Ni4Co5WMo2 (space group Pmm2, No. 25)
functional: DFT-r2SCAN
remark: doubtful: it includes the strain energy of another functional's geometry
energy of formation: 0.15 eV/atom

ZnNiPt2 (space group I4/mmm, No. 139), FM state
functional: HISS
calculated band gap: 0.00 eV

Ni2AgPb (space group I4/mmm)
functional: RPA@r2SCAN
remark: doubtful: it includes the strain energy of another functional's geometry
energy relative to the I4/mmm structure: -22.24 meV/atom

GaInSSe (space group R3m, No. 160), -0.8% (0001) biaxial strain
functional: r2SCAN+rVV10
calculated smallest direct gap: 1.284 eV

LuCl3 (space group P6_3/m, No. 176)
functional: DFT-HSE06
calculated smallest direct gap: 5.205 eV

SnZnBr6 (space group R-3, No. 148)
functional: PET-MAD-S 1.6 (machine-learned potential)
remark: without LO-TO splitting
top optical phonon: 193 cm-1

InPtMn2 (space group F-43m, No. 216)
functional: PBEsol+DMFT
largest lasting moment of a d shell in the paramagnet: 3.702 μB
largest instantaneous moment of a d shell: 3.830 μB

AgK2AsSeS3 (space group Cm, No. 8)
functional: MACE-MPA-0 (machine-learned potential)
volume: 29.0 Å³/atom

Al2CoRh2FeMn2 (space group P-4m2, No. 115)
functional: DFT-r2SCAN
remark: doubtful: the run may have ended in a false, metastable or unconverged electronic or spin state; without LO-TO splitting
top optical phonon: 333 cm-1

Cu3Ni2 (space group Immm, No. 71), +1% (100) biaxial strain
functional: DFT-PBEsol
lattice constant a: 2.460 Å
lattice constant b: 3.564 Å
lattice constant c: 12.56 Å
density: 9.293 g/cm³
mean distance to the nearest neighbour: 2.460 Å
shortest distance from Ni to its first shell of neighbours: 2.460 Å

NbSiC2 (space group R3m, No. 160)
functional: DFT (LDA)
density of states within about 0.2 eV of the Fermi level: 0.471 states/eV per atom
mean Fermi velocity: 3.283 10⁵ m/s

HfSeTe (space group Immm), at 4.5 GPa
functional: HSE06+D3(BJ)
volume: 29.7 Å³/atom